Simulation summary

Er2Rh12Ge7 (P-6), (20-21) surface by r²SCAN => surface energy 1.75 J/m2
tetragonal Ca₅Ge₃ (I4/mcm) by r²SCAN => transmittance of daylight through a film 10 nm thick 22 %, plasmonic quality −ε1/ε2 at 250 nm 0.12, reflectance at 250 nm 36 %, contrast of the reflectance between polarisations at 250 nm 0 points
rhombohedral Sc₂SbS (R-3m) by r²SCAN+rVV10, with independent particles => film's extinction coefficient k at 248 nm 1.69, film's refractive index n at 248 nm 2.24
orthorhombic BiCa₂F (Cmcm) by HSE => energy of formation -2.15 eV/atom
orthorhombic cobalt dititanate (Cmcm) by a learned potential, quasi-harmonic to first order, on a structure that the potential relaxed and DFT didn't => mean linear thermal expansion at 300 K by a learned potential 5.7 10⁻⁶/K, mean linear thermal expansion from 300 to 1000 K by a learned potential 7.1 10⁻⁶/K, mean Grüneisen parameter at 300 K by a learned potential 1.17, thermal pressure coefficient at 300 K by a learned potential 3.19 MPa/K, thermal expansion along a at 300 K by a learned potential 2.1 10⁻⁶/K, thermal expansion along b at 300 K by a learned potential 7.6 10⁻⁶/K
orthorhombic InAsSe (Pbam) by r²SCAN+rVV10 => shear modulus 14 GPa, Young's modulus 35 GPa
orthorhombic Cd₆Mg₅ (Cmmm), (111) face by r²SCAN => work function 3.89 eV
Ag2BeGeSe4 (I-4) by derived from AMSET without the carriers' screening of phonons (r²SCAN's bands fitted to HSE06's, with spin-orbit coupling), and from the phonons' Boltzmann equation (r²SCAN) => peak figure of merit with electrons at 600 K for the lattice scaled from 300 K 0.58
tetragonal Pt₂Fe (I4/mmm), (102) face by r²SCAN => work function 4.88 eV
triclinic Fe₂GeO₅ (P-1) by r²SCAN+U (remark: without scattering by spins) => lattice thermal conductivity along a at 300 K by the Boltzmann equation in r2SCAN+U 9.04 W/(m K), lattice thermal conductivity along b at 300 K by the Boltzmann equation in r2SCAN+U 7.34 W/(m K), lattice thermal conductivity along c at 300 K by the Boltzmann equation in r2SCAN+U 8.63 W/(m K), lattice thermal conductivity in its best direction at 300 K by the Boltzmann equation in r2SCAN+U 9.94 W/(m K), mean lattice thermal conductivity with one isotope of each element at 300 K by the Boltzmann equation in r2SCAN+U 8.33 W/(m K)
tetragonal Mg₃Y₂ (I4/mmm) by G0W0 from r²SCAN => lifetime of electrons at 2 eV by G0W0 3.4 fs, inelastic mean free path of electrons at 2 eV by G0W0 1.2 nm, inelastic mean free path of electrons at 5 eV by G0W0 0.4 nm, lifetime of holes at 2 eV by G0W0 2.8 fs, inelastic mean free path of holes at 2 eV by G0W0 1.6 nm
cubic In₄SbAs₃ (P-43m) by r²SCAN+rVV10 => plasmonic quality −ε1/ε2 at 300 nm 0.00
tetragonal BeLi₂SiS₄ (I-4) by DD-r²SCANH => calculated band gap 5.00 eV
orthorhombic indium oxide hydroxide (Pmn2₁), (110) face by r²SCAN+rVV10 => surface energy 1.07 J/m2
defect chalcopyrite CdGa2S4 (I-4) by r²SCAN => calculated band gap 2.71 eV; vs experiment: band gap = 3.54 eV (photoconductivity response)
orthorhombic La₃B₂N₄ (Immm) by r²SCAN, Reuss's bound at 300 K => Reuss bulk modulus at 300 K by r2SCAN 136.1 GPa
orthorhombic aluminium tetraoxycarbide (Cmc2₁) by G0W0 from r²SCAN, before the exciton => calculated band gap by G0W0, before the exciton 6.27 eV
hexagonal molybdenum mononitride (P6₃/mmc), (10-11) face by r²SCAN => work function 4.55 eV; vs experiment: MoN (phase not stated): work function = 5.33 eV (capacitor top electrode material)
hexagonal Sn₃Zr₅ (P6₃/mcm) by r²SCAN => bulk modulus 111 GPa
orthorhombic GaInS₃ (Cmc2₁) by r²SCAN+rVV10 => energy of formation -0.80 eV/atom
NaPrPb (P63/mmc) by r²SCAN => density 6.81 g/cm³, energy above competing phases -40 meV/atom, states at Fermi level 0.10 per eV per atom
Co21B6Sb2 (Fm-3m) by r²SCAN, with independent particles => film's extinction coefficient k at 193 nm 1.97, film's refractive index n at 193 nm 1.84
BaAg2SnS4 (I222) by r²SCAN+rVV10 => lattice thermal conductivity in its best direction at 300 K by the Boltzmann equation in r2SCAN 1.02 W/(m K)
rhombohedral Bi₂Ca₃Te₆ (R-3m) by r²SCANh => static permittivity 29.0